Computed values

Q: What does r2SCAN give for F₈GdLi₂Y (I4̄, #82)?
A: The energy above hull is 2 meV/atom, the cohesive energy is 5.55 eV/atom and the density is 4.70 g/cm³.